{"formula": "InGaZnO₄ in the amorphous phase", "case": "Zn atom (bonded to 4 O; 2.23 Å from the defect) at an O vacancy holding one H (charge -1; as H on metal; the missing O was bonded to 2 In, 1 Ga and 1 Zn; nearest metals In at 1.6 Å, In at 2.0 Å, Zn at 2.2 Å, Ga at 3.3 Å and Ga at 3.4 Å)", "xc": "HSE06 on r2SCAN geometries", "remark": "such values missed their lab check; a learned potential made the glass; metals trap two of the electrons, and in HSE06 such forms are almost never as stable as charge +1; the sign means little, as η is near 1", "C_Q (e²qQ/h) of ⁶⁷Zn [MHz]": 30.9}
{"formula": "amorphous phase of In-Ga-Zn-O with 1:1:2 cation stoichiometry", "case": "Zn atom (bonded to 4 O and 1 H; to 4 O without the defect; 1.93 Å from the defect) at interstitial H (charge -1; as H on metal; nearest metals Ga at 1.6 Å, Zn at 1.9 Å, Zn at 2.3 Å, In at 3.0 Å and Zn at 3.2 Å)", "xc": "DFT-r2SCAN", "remark": "such values missed their lab check; a learned potential made the glass; usually not the lowest form at this charge; includes a lasting rearrangement of the glass", "C_Q (e²qQ/h) of ⁶⁷Zn [MHz]": -7.3, "electric field gradient asymmetry parameter": 0.64}
{"formula": "amorphous phase of In-Ga-Zn-O with 1:3:6 cation stoichiometry", "case": "Zn atom (bonded to 4 O; 3.81 Å from the defect) at interstitial H (charge -1; as H on metal; nearest metals Zn at 1.7 Å, In at 1.9 Å, Zn at 2.8 Å, Zn at 2.9 Å and Zn at 3.2 Å)", "xc": "LAK on r2SCAN geometries", "remark": "such values missed their lab check; a learned potential made the glass; usually not the lowest form at this charge", "C_Q (e²qQ/h) of ⁶⁷Zn [MHz]": 19.9}
{"formula": "amorphous phase of In-Ga-Zn-O with 1:2:1 cation stoichiometry", "case": "Zn atom (bonded to 4 O; to 5 O without the defect; 2.57 Å from the defect) at an O vacancy (charge 0; the missing O was bonded to 1 In, 2 Ga and 1 Zn; nearest metals Ga at 1.6 Å, In at 1.7 Å, Ga at 2.5 Å, Zn at 2.6 Å and In at 3.8 Å)", "xc": "DFT-r2SCAN", "remark": "such values missed their lab check; a learned potential made the glass; the sign means little, as η is near 1", "C_Q (e²qQ/h) of ⁶⁷Zn [MHz]": 13.4, "electric field gradient asymmetry parameter": 0.98}
{"formula": "amorphous phase of In-Ga-Zn-O with 1:3:2 cation stoichiometry", "case": "Zn atom (bonded to 5 O; to 4 O without the defect; 3.66 Å from the defect) at interstitial H (charge -1; as H on metal; nearest metals Zn at 1.6 Å, In at 2.1 Å, Ga at 2.4 Å, Ga at 3.1 Å and Ga at 3.2 Å)", "xc": "LAK on r2SCAN geometries", "remark": "such values missed their lab check; a learned potential made the glass; usually not the lowest form at this charge; includes a lasting rearrangement of the glass", "C_Q (e²qQ/h) of ⁶⁷Zn [MHz]": 20.1}
{"formula": "amorphous InZnO_x (In/Zn = 1/3)", "case": "Zn atom (bonded to 4 O; to 5 O without the defect; 2.07 Å from the defect) at an O vacancy (charge 0; the missing O was bonded to 1 In and 3 Zn; nearest metals Zn at 1.7 Å, In at 1.9 Å, Zn at 2.1 Å, Zn at 2.4 Å and Zn at 3.2 Å)", "xc": "LAK on r2SCAN geometries", "remark": "such values missed their lab check; a learned potential made the glass; it may ionize in a larger cell; the sign means little, as η is near 1", "C_Q (e²qQ/h) of ⁶⁷Zn [MHz]": 25.1}
{"formula": "amorphous phase of In-Ga-Zn-O with 5:1:3 cation stoichiometry", "case": "Zn atom (bonded to 4 O; 3.73 Å from the defect) at an O vacancy holding one H (charge +1; as H on metal; the missing O was bonded to 2 In, 1 Ga and 1 Zn; nearest metals In at 2.0 Å, In at 2.2 Å, Zn at 2.5 Å, Ga at 2.8 Å and Zn at 3.6 Å)", "xc": "HSE06 on r2SCAN geometries", "remark": "such values missed their lab check; a learned potential made the glass; the structure isn't a minimum in HSE06", "C_Q (e²qQ/h) of ⁶⁷Zn [MHz]": 18.2}
{"formula": "amorphous GaZnO_x (Ga/Zn = 5/1)", "case": "Zn atom (bonded to 4 O; 2.84 Å from the defect) at interstitial H (charge +1; as a hydroxyl; nearest metals Zn at 2.4 Å, Ga at 2.6 Å, Ga at 2.6 Å, Zn at 2.8 Å and Zn at 2.8 Å)", "xc": "LAK on r2SCAN geometries", "remark": "such values missed their lab check; a learned potential made the glass", "C_Q (e²qQ/h) of ⁶⁷Zn [MHz]": 18.1}